First-principles data

We ran r2SCAN on Y4MgRh2Cu intermetallic [P4/mmm] and found that its mean interband ε2 from 800 to 2500 nm is 25.
We ran r2SCAN on ScRh4PdGa2 intermetallic [P4/mmm] and found that its mean interband ε2 from 800 to 2500 nm is 36.
When V4ReRu [P4/mmm] is calculated with r2SCAN, the mean interband ε2 from 800 to 2500 nm is 38.
When Ti6C4As [Cmcm] is calculated with r2SCAN, the mean interband ε2 from 800 to 2500 nm is 32.
When Mg2PdAu5 intermetallic [Pbam] is calculated with r2SCAN, the mean interband ε2 from 800 to 2500 nm is 43.
When Sc2AlSn2 intermetallic [Immm] is calculated with r2SCAN, the mean interband ε2 from 800 to 2500 nm is 27.
When the zirconium nickel silicide Zr3Ni2Si4 [C2/m] is calculated with r2SCAN, the mean interband ε2 from 800 to 2500 nm is 35.
We ran r2SCAN on Sc10Ge3Si3 [P-62m] and found that its mean interband ε2 from 800 to 2500 nm is 21.
We ran r2SCAN on TiNi3 intermetallic [P6_3/mmc] and found that its mean interband ε2 from 800 to 2500 nm is 41.
We ran r2SCAN on NbPdGe [Pnma] and found that its mean interband ε2 from 800 to 2500 nm is 31.
We ran r2SCAN on SrLa2YCo intermetallic [P4/mmm] and found that its mean interband ε2 from 800 to 2500 nm is 34.
We ran r2SCAN on La8C3NCl4 [R-3m] and found that its mean interband ε2 from 800 to 2500 nm is 10.